Calculated properties

WC predicts that Ge4P5N3 (R3) (remark: doubtful: it includes the strain energy of another functional's geometry) has an energy of mixing from GeN2 and GeP2 in the Pa-3 structure of 139.6 meV/atom.